Computed values

Calculations on BaN4SrTi2 (space group #82) with HISS yield a theoretical band gap of 3.48 eV. Calculations on NbPd2W (space group #47) with HSE06 yield a theoretical band gap of 0.00 eV. Calculations on WRh3 (space group I4/mmm) (at 5 GPa) with HSE06 yield a theoretical band gap of 0.00 eV. Calculations on SrBaNI (space group P-3m1) with RS-DDH yield a theoretical band gap of 2.26 eV. With r²SCAN+D4, we obtain for AgAlS4Si (space group #82) (+1% biaxial strain in the (001) plane) a theoretical band gap of 3.34 eV. With HSE06, we obtain for Ba2GeSe4 (space group #11) a theoretical band gap of 2.43 eV. Calculations on AsCl5Rb2 (space group #107) with HSE06 yield a theoretical band gap of 4.15 eV. With HSE06, we obtain for Ba2AgCuTe2F2 (space group P-4m2) (at 1 GPa) a theoretical band gap of 2.37 eV.